First-principles data

When the (211) surface plane of MnSi₂ in I4/mmm is calculated with PBEsol, the work function is 4.79 eV. We ran r²SCAN on the (331) surface plane of fcc Th and found that its work function is 3.11 eV. In the lab, Th (Fm-3m) shows a work function of 3.5 eV (photoelectric). We ran r²SCAN on the (221) surface plane of Cu₄ThLi in Cmmm and found that its work function is 3.51 eV. When the (100) surface plane of NiTaAs in Pnma (spin polarisation off) is calculated with r²SCAN, the work function is 4.11 eV. When the (010) surface of Co5Ni2Pt5 in P21/m is calculated with r²SCAN, the work function is 5.04 eV. We ran PBEsol on the (101̄2) surface plane of Sm₂Pr₃Ge₃ in P6₃/mcm and found that its work function is 3.21 eV. When the (111) surface plane of Fe₁₁B₃ in Fm3̄m is calculated with r²SCAN, the work function is 4.11 eV. We ran r²SCAN on the (110) surface plane of Pd₂Ti in I4/mmm and found that its work function is 4.43 eV. We ran r²SCAN on the (112) surface plane of MnVP in Pnma and found that its work function is 4.19 eV. We ran r²SCAN on the (001) surface plane of GaNiNd in P4/nmm (spin polarisation off) and found that its work function is 2.35 eV. When the (001) surface plane of TaBaN₂ in P4/nmm is calculated with r2SCAN+rVV10, the work function is 3.14 eV. We ran r²SCAN on the (112̄0) surface plane of Bi₂CuNi in P3̄m1 (spin polarisation off) and found that its work function is 4.36 eV.